Task: estimate the RPBE result for a regular Si-O bond near the interface of SiO2 on relaxed Si0.25Ge0.75(001) (0.4 Å into the Si0.25Ge0.75 from interface 1, total charge 0, reaction: Si-O + H2 → Si-H + H-O) (remark: one path at one site in one model; the products have a lower arrangement; not checked against measurements).
Answer: final-state energy relative to the isolated neutral site and gas-phase H2 1.72 eV

Task: estimate the DFT (r2SCAN) result for a normal Al–O bond near the Al2SiO5/GaN interface on the (0001) face (1.1 Å into the amorphous Al2SiO5 from interface 2, the N face, (000-1), of GaN against Al2SiO5, total charge 0, reaction: Al-O + H2 → Al-H + H-O) (remark: one path at one site in one model; the bonds that change differ from those named; the products have a lower arrangement; not checked against measurements).
Answer: final-state energy relative to the isolated neutral site and gas-phase H2 2.15 eV

Task: estimate the r2SCAN+rVV10 result for an O vacancy near the interface of amorphous La2O3 on amorphous HfO2 (0.5 Å into the amorphous HfO2 from interface 1, total charge 0, reaction: the O vacancy + H2 → 2 H on its cations) (remark: one path at one site in one model; may include a change elsewhere in the stack; not checked against measurements).
Answer: final-state energy relative to the isolated neutral site and gas-phase H2 -1.98 eV